Calculated properties

Calculations on the Ba_Lu defect (site 2 of 3) in YLuO3 (Cm, monoclinic) (site fraction 1/6) with GGA-PBEsol yield a net magnetic moment of the simulation cell (spin only) of 1 μ_B and a maximum local spin moment of 0.355 μ_B. Calculations on the (100) face of RuFeIr3 (C2/m, monoclinic) (9.7 Å thick film) with PBEsol+DMFT yield a maximum long-time d-shell magnetic moment in the paramagnetic phase of 2.019 μ_B and a maximum short-time (τ = 0) d-shell moment of 2.534 μ_B.